Computed values

Crystal & Case & Theory & Remark & Result \\
\hline
polar orthorhombic (Pca21) ZrO2 with Bi on 6.25% of the cation sites and compensating vacancies on 1.56% of the O sites & stress-free, one quasi-random Zr30Bi2O63 cell, uniform polarization reversal with oxygen crossing the cation planes, through Pbcm & DFT-LDA & not checked against measurements & switching barrier 126.3 meV per formula unit; energy of the reversed state relative to the start, with the dopants left in place 0.9 meV per formula unit; spontaneous polarization (half the charge switched along c) 65.9 μC/cm² \\
polar orthorhombic (Pca21) ZrO$_{2}$ with Ce on 6.25% of the cation sites & (111) film with ε$_{xx}$ = ε$_{yy}$ = -1% in the film plane, one Zr$_{30}$Ce$_{2}$O$_{64}$ SQS supercell, all polar units switched together via the tetragonal phase & GGA-PBEsol & not checked against measurements & switching barrier 33.2 meV per formula unit; energy of the reversed state relative to the start, with the dopants left in place 4.9 meV per formula unit; spontaneous polarization (half the charge switched along c) 53.5 μC/cm² \\
Li-Nb co-doped wurtzite GaN with 8.33% Li and 8.33% Nb on the cation sites & 0 GPa, one Ga$_{40}$Li$_{4}$Nb$_{4}$N$_{48}$ quasirandom supercell, lowest of the unconstrained ferroelectric switching paths found, 48 formula units & HSE06 on r2SCAN+rVV10 geometries & not checked against measurements & switching barrier 81.5 meV per formula unit \\
wurtzite AlN with Lu on 16.7% of the cation sites & (0001) film at 0% biaxial strain, one quasi-random Al40Lu8N48 cell, uniform polarization reversal through the layered hexagonal structure & GGA-PBEsol & not checked against measurements & switching barrier 340.2 meV per formula unit; energy of the reversed state relative to the start, with the dopants left in place 2.5 meV per formula unit; spontaneous polarization (half the charge switched along c) 120.9 μC/cm² \\
polar o-HfO$_{2}$ with 3.12% of the cations replaced by Ca and 1.56% of the O sites left vacant as compensation & (001) film, -3% biaxial strain, Hf$_{31}$CaO$_{63}$ SQS cell, homogeneous polarization switching via Pbcm with O crossing the cation planes & DFT-LDA & not checked against measurements & switching barrier 127.6 meV per formula unit; energy of the reversed state relative to the start, with the dopants left in place -0.2 meV per formula unit; spontaneous polarization (half the charge switched along c) 66.1 μC/cm² \\
Ca-Si co-doped wurtzite GaN with 16.7% Ca and 16.7% Si on the cation sites & 0 GPa, one Ga$_{32}$Ca$_{8}$Si$_{8}$N$_{48}$ quasirandom supercell, lowest of the unconstrained ferroelectric switching paths found, 48 formula units & HSE06 on r2SCAN+rVV10 geometries & not checked against measurements & switching barrier 82.6 meV per formula unit \\
polar o-ZrO$_{2}$ with 6.25% of the cations replaced by Sc and 1.56% of the O sites left vacant as compensation & (001) epitaxial film, -1% biaxial strain, alloy modeled by one Zr$_{30}$Sc$_{2}$O$_{63}$ SQS, polarization reversal of 32 formula units along the lowest path found without constraints & HSE06 on r2SCAN+rVV10 geometries & not checked against measurements; the path passes a structure below both polar states & switching barrier 30.9 meV per formula unit \\
polar orthorhombic (Pca21) HfO2 & (011) film at +3% biaxial strain, uniform polarization reversal through the tetragonal structure & GGA-PBEsol & not checked against measurements; the tetragonal structure is distorted & switching barrier 56.5 meV per formula unit; spontaneous polarization (half the charge switched along c) 44.7 μC/cm² \\
polar orthorhombic Hf$_{0.5}$Zr$_{0.5}$O$_{2}$ (Pca2₁) with N on 6.25% of anion sites, charge-compensated by vacancies on 3.12% of O sites & no applied stress, Hf$_{16}$Zr$_{16}$O$_{58}$N$_{4}$ quasirandom supercell (one configuration), homogeneous reversal via polar-spacer layer interchange & DFT-LDA & not checked against measurements & switching barrier 50.3 meV per formula unit; energy of the reversed state relative to the start, with the dopants left in place 45.4 meV per formula unit; spontaneous polarization (half the charge switched along c) 46.9 μC/cm² \\
indium-doped wurtzite Al$_{0.67}$Sc$_{0.33}$N (4.17% of cation sites) & 0 GPa, one Al$_{30}$Sc$_{16}$In$_{2}$N$_{48}$ quasirandom supercell, lowest of the unconstrained ferroelectric switching paths found, 48 formula units & GGA-PBEsol & not checked against measurements & switching barrier 64.0 meV per formula unit \\
polar orthorhombic (Pca21) ZrO$_{2}$ with Ti on 6.25% of the cation sites & (001) thin film, in-plane biaxial strain +2%, one Zr$_{30}$Ti$_{2}$O$_{64}$ quasirandom supercell, homogeneous ferroelectric switching along the polar/spacer layer-exchange path & r²SCAN & not checked against measurements; probably an upper bound & switching barrier 2.1 meV per formula unit \\
polar orthorhombic (Pca21) Hf0.5Zr0.5O2 with Gd on 6.25% of the cation sites, Sc on 6.25% of the cation sites and compensating vacancies on 3.12% of the O sites & stress-free, one quasi-random Hf14Zr14Gd2Sc2O62 cell, lowest unconstrained path found for polarization reversal in 32 formula units & HSE06 on r2SCAN+rVV10 geometries & not checked against measurements; the polar phase is strongly distorted & switching barrier 32.9 meV per formula unit \\
orthorhombic Pca2₁ HfO$_{2}$ with Zr on 25% of cation sites, the dopants ordered in consecutive neighbouring cation planes perpendicular to the polar phase's b axis & Hf$_{24}$Zr$_{8}$O$_{64}$ cell relaxed to zero stress, spatially uniform P reversal passing through the tetragonal configuration & r²SCAN & not checked against measurements & switching barrier 72.8 meV per formula unit; energy of the reversed state relative to the start, with the dopants left in place -0.1 meV per formula unit; spontaneous polarization (half the charge switched along c) 52.1 μC/cm² \\
lutetium-doped wurtzite Al$_{0.67}$Sc$_{0.33}$N (2.08% of cation sites) & stress-free, single Al$_{31}$Sc$_{16}$LuN$_{48}$ special quasirandom structure, collective polarization reversal through the hexagonal-BN-like intermediate & r²SCAN & not checked against measurements & switching barrier 89.3 meV per formula unit; energy of the reversed state relative to the start, with the dopants left in place 2.6 meV per formula unit; spontaneous polarization (half the charge switched along c) 109.7 μC/cm² \\
polar orthorhombic (Pca21) Hf0.5Zr0.5O2 with In on 12.5% of the cation sites and Nb on 12.5% of the cation sites & stress-free, one quasi-random Hf12Zr12In4Nb4O64 cell, uniform polarization reversal with oxygen crossing the cation planes, through Pbcm & GGA-PBEsol & not checked against measurements & switching barrier 132.9 meV per formula unit; energy of the reversed state relative to the start, with the dopants left in place 2.6 meV per formula unit; spontaneous polarization (half the charge switched along c) 67.7 μC/cm² \\
yttrium-doped wurtzite Al$_{0.75}$Sc$_{0.25}$N (8.33% of cation sites) & stress-free, single Al$_{32}$Sc$_{12}$Y$_{4}$N$_{48}$ special quasirandom structure, collective polarization reversal through the hexagonal-BN-like intermediate & r2SCAN+rVV10 & not checked against measurements & switching barrier 124.5 meV per formula unit; energy of the reversed state relative to the start, with the dopants left in place 14.6 meV per formula unit \\
polar o-Hf$_{0.5}$Zr$_{0.5}$O$_{2}$ with 6.25% of the cations replaced by Ga and 1.56% of the O sites left vacant as compensation & (111) film with ε$_{xx}$ = ε$_{yy}$ = +1% in the film plane, one Hf$_{15}$Zr$_{15}$Ga$_{2}$O$_{63}$ SQS supercell, all polar units switched together via the tetragonal phase & r2SCAN+rVV10 & not checked against measurements; the tetragonal structure is distorted & switching barrier 42.6 meV per formula unit; energy of the reversed state relative to the start, with the dopants left in place 35.4 meV per formula unit; spontaneous polarization (half the charge switched along c) 42.5 μC/cm²; spontaneous polarization (normal to the film) 24.5 μC/cm² \\
Mg-Zr co-doped wurtzite AlN with 4.17% Mg and 4.17% Zr on the cation sites & stress-free, single Al$_{44}$Mg$_{2}$Zr$_{2}$N$_{48}$ special quasirandom structure, collective polarization reversal through the hexagonal-BN-like intermediate & HSE06 on r2SCAN+rVV10 geometries & not checked against measurements & switching barrier 186.3 meV per formula unit \\
wurtzite Al0.75Sc0.25N with Si on 12.5% of the cation sites and compensating vacancies on 4.17% of the cation sites & stress-free, one quasi-random Al28Sc12Si6N48 cell, lowest unconstrained path found for polarization reversal in 48 formula units & DFT-LDA & not checked against measurements & switching barrier 64.8 meV per formula unit \\
Pca2₁ ZrO$_{2}$ with Gd on 12.5% and Nb on 12.5% of the cation sites & σ = 0, Zr$_{24}$Gd$_{4}$Nb$_{4}$O$_{64}$ SQS (one configuration), homogeneous P reversal through Pbcm, O anions traversing the metal planes & DFT-LDA & not checked against measurements & switching barrier 111.5 meV per formula unit; energy of the reversed state relative to the start, with the dopants left in place 0.8 meV per formula unit; spontaneous polarization (half the charge switched along c) 66.0 μC/cm² \\
Pca2₁ ZrO$_{2}$ with Sc on 3.12% and Ta on 3.12% of the cation sites & σ = 0, Zr$_{30}$ScTaO$_{64}$ SQS (one configuration), homogeneous P reversal through Pbcm, O anions traversing the metal planes & DFT-LDA & not checked against measurements & switching barrier 131.4 meV per formula unit; energy of the reversed state relative to the start, with the dopants left in place -0.2 meV per formula unit; spontaneous polarization (half the charge switched along c) 66.4 μC/cm² \\
polar o-ZrO$_{2}$ with 6.25% of the cations replaced by Al and 1.56% of the O sites left vacant as compensation & (001) film, +1% biaxial strain, Zr$_{30}$Al$_{2}$O$_{63}$ SQS cell, homogeneous polarization switching via Pbcm with O crossing the cation planes & r²SCAN & not checked against measurements & switching barrier 160.2 meV per formula unit; energy of the reversed state relative to the start, with the dopants left in place 13.9 meV per formula unit; spontaneous polarization (half the charge switched along c) 76.5 μC/cm² \\
polar o-HfO$_{2}$ with 18.8% of the cations replaced by Fe and 4.69% of the O sites left vacant as compensation & σ = 0, Hf$_{26}$Fe$_{6}$O$_{61}$ SQS (one configuration), homogeneous P reversal through Pbcm, O anions traversing the metal planes & HSE06 on r2SCAN+rVV10 geometries & not checked against measurements; an electronic state is unsure & switching barrier 191.1 meV per formula unit \\
polar orthorhombic (Pca21) ZrO2 with Ca on 3.12% of the cation sites, compensating vacancies on 1.56% of the O sites and uncompensated vacancies on 1.56% of the O sites & stress-free, one quasi-random Zr31CaO62 cell, lowest unconstrained path found for polarization reversal in 32 formula units & DFT-LDA & not checked against measurements; a path that begins at a vacancy wasn't tried & switching barrier 26.6 meV per formula unit \\